First-principles data

* B4CO4 in I-4: PBEsol C13 140.7 GPa, C33 460.8 GPa, C44 279.2 GPa, Poisson's ratio (Voigt–Reuss–Hill average) 0.166, v_L (polycrystal) 12.95 km/s, speed of sound (shear waves, polycrystal) 8.195 km/s
* Fe2Ni3Ag in P4/mmm: r2SCAN (remark: doubtful: it relaxed to a cell whose proportions differ from the given one's by over 8%) C13 157.9 GPa, C33 199.6 GPa, C44 86.80 GPa, largest on-site spin moment 3.137 μB, Poisson's ratio (Voigt–Reuss–Hill average) 0.357, v_L (polycrystal) 5.063 km/s
* Ac2SrS2H4 in I4/mmm: PBEsol C13 36.21 GPa, C33 76.04 GPa, C44 38.94 GPa, Poisson's ratio (Voigt–Reuss–Hill average) 0.233, v_L (polycrystal) 4.342 km/s, speed of sound (shear waves, polycrystal) 2.562 km/s
* TiNiAg in I4mm: PBEsol C13 116.2 GPa, C33 217.2 GPa, C44 79.13 GPa, Poisson's ratio (Voigt–Reuss–Hill average) 0.335
* Sr2SI2 in P-3m1: LDA C13 13.07 GPa, C33 30.30 GPa, C44 7.74 GPa, Poisson's ratio (Voigt–Reuss–Hill average) 0.285
* ZrHfCO in P4/mmm: r2SCAN C13 95.73 GPa, C33 568.1 GPa, C44 107.2 GPa, Poisson's ratio (Voigt–Reuss–Hill average) 0.263, v_L (polycrystal) 6.454 km/s, speed of sound (shear waves, polycrystal) 3.659 km/s
* intermetallic RhCu2 in P-62m: PBEsol C13 138.2 GPa, C33 316.5 GPa, C44 7.69 GPa, largest on-site spin moment 0.109 μB, Poisson's ratio (Voigt–Reuss–Hill average) 0.436
* cesium rubidium lithium selenide CsRbLi2Se2 in P4mm: PBEsol C13 14.05 GPa, C33 28.65 GPa, C44 9.74 GPa, Poisson's ratio (Voigt–Reuss–Hill average) 0.248, v_L (polycrystal) 3.085 km/s, speed of sound (shear waves, polycrystal) 1.785 km/s